First-principles data

## Ti3N2 (Immm, No. 71)
r2SCAN+rVV10 results
calculated VBM–CBM gap: 0.00 eV

## rock-salt CaO (Fm-3m), no spin
r2SCAN+U+rVV10 results
density: 3.41 g/cc
measured: CaO (rock salt, Fm-3m): density 3.3453 g/cm³ (299 K, X-ray density)

## MgCd2Te3 (Cc)
HSE06 hybrid DFT results
calculated Eg^dir: 2.06 eV
calculated band-gap energy (incl. SOC): 1.78 eV

## Sr24Hf5SnO36 (P-3, No. 147)
r2SCAN0 results
calculated VBM–CBM gap: 6.42 eV

## Y2GaSn (P21/m, No. 11)
r2SCAN+rVV10 results
surface energy γ of the lowest-energy face in its most stable termination: 1.02 J m-2
Φ (lowest-energy face, lowest-energy termination): 2.84 eV

## Na2Zn2Se3 (C2/c, No. 15), (20-1) facet
r2SCAN+rVV10 results
surface energy γ: 0.39 J m-2

## Rb2PrCl5 (Pnma)
r2SCAN+rVV10 results
density: 3.46 g/cc
energy relative to competing phases: -45 meV atom⁻¹

## CoAl5 (I4/mcm, No. 140), (100) facet, spin polarisation off
DFT (PBEsol) results
surface energy γ: 1.49 J m-2

## Hf5CN4 (R-3m, No. 166), interstitial bromine atom (Br_i)
r2SCAN meta-GGA results
ΔM_tot of the cell on adding one Br atom: 0.00 Bohr magnetons

## LiV8O14 (Pm)
r2SCAN meta-GGA results
average volume per atom: 10.3 Å³/atom

## Ta5W4 (I4/mmm)
r2SCAN+rVV10 results
bulk modulus K: 250 GPa

## Nd2NI3 (C2/m, No. 12)
HSE06+D3 results
remark: 4f levels left out
calculated VBM–CBM gap: 2.00 eV

## Sc2ZrOs2Cd (P-3m1, No. 164)
r2SCAN meta-GGA results
net magnetization: 0.00 Bohr magnetons per atom

## ordered Ga0.5Al0.5N (Pna21, No. 33)
r2SCAN meta-GGA results
calculated Eg^dir: 3.59 eV

## TaMoTe4 (Pmn21, No. 31)
vdW-DF-cx results
net magnetization: 0.00 Bohr magnetons per atom

## ordered Cd0.8Zn0.2O (R3m, No. 160)
r2SCAN meta-GGA results
average volume per atom: 15.3 Å³/atom

## Y3MnAu5 (R-3)
r2SCAN+rVV10 results
remark: the magnetic order is undecided
net magnetization: 0.46 Bohr magnetons per atom

## pyrite-type magnesium fluoride
r2SCAN+rVV10 results
density: 3.48 g/cc
energy relative to competing phases: 50 meV atom⁻¹
E_coh per atom: 5.02 eV/atom
measured: MgF2 (P42/mnm): cohesive energy 336.82 kcal/mol, or 4.8686 eV per atom (single crystal, atomization enthalpy at 298.15 K); MgF2 (sellaite, P42/mnm): density 3.18 g/cm³

## BaNb4O11 (P6322, No. 182)
HSE06 hybrid DFT results
average volume per atom: 13.3 Å³/atom

## BiHg4S2Cl5 (P21, No. 4)
r2SCAN+rVV10 results
average volume per atom: 28.1 Å³/atom

## zirconium dialuminide (Fd-3m, No. 227), (100) facet
r2SCAN meta-GGA results
surface energy γ: 1.84 J m-2

## InGeTe3 (P-31m, No. 162)
r2SCAN meta-GGA results
ΔHf: -0.28 eV/atom

## Cs2WSe4 (Pnma, No. 62)
r2SCAN+rVV10 results
bulk modulus K: 16 GPa

## BaGe(AsO4)2 (C2/m, No. 12)
HSE06 hybrid DFT results
net magnetization: 0.00 Bohr magnetons per atom

## full-Heusler LiRhGa2, (221) facet
r2SCAN meta-GGA results
surface energy γ: 1.04 J m-2

## Ba3Fe2O6 (I4/mmm, No. 139)
r2SCAN meta-GGA results
remark: with most of the surface rearranged
elongation of the equilibrium morphology: 1
flatness of the equilibrium crystal shape: 1.571
area-weighted mean surface energy from the Wulff construction: 0.62 J m-2
energy of formation of a 5 nm nanocrystal: -2.350 eV/atom
Wadell sphericity of the Wulff polyhedron: 0.87

## L-antimony(III) oxyfluoride
HSE06 hybrid DFT results
calculated Eg^dir: 4.59 eV
calculated band-gap energy (incl. SOC): 4.24 eV

## Pu2PCl2 (R-3m, No. 166)
r2SCAN+rVV10 results
bulk modulus K: 29 GPa

## Ba2SrIr (Immm, No. 71)
r2SCAN+rVV10 results
bulk modulus K: 15 GPa

## Pb7Ti16SnO48 (C2/m, No. 12)
B3LYP results
ΔHf: -2.52 eV/atom

## Ta3B2 (P4/mbm, No. 127)
r2SCAN meta-GGA results
net magnetization: 0.00 Bohr magnetons per atom

## ScFeCo2 (R-3m, No. 166)
r2SCAN meta-GGA results
formation energy E_f of the most favorable swap defect between two different elements: 0.15 eV